hybrid DFT (HSE06) gives Ga on Ti's site next to a vacancy of O in rutile TiO2 in P42/mnm (charge +2, spin 1/2, about C1 symmetry, nucleus: Ti with 6 O at 1.87 to 2.14 Å, 2.14 Å from the atom with the most spin) an isotropic ⁴⁷Ti hyperfine coupling a of 2.96 MHz, an axial ⁴⁷Ti hyperfine coupling b (A∥ = a + 2b) of -0.15 MHz, a quadrupole coupling eQVzz/h of ⁴⁷Ti of -22.8 MHz, a field-gradient asymmetry η of 0.50, a net spin on the atom (in its Voronoi cell) of -0.019 electrons and a net s spin on the atom (in its PAW sphere) of -0.001 electrons.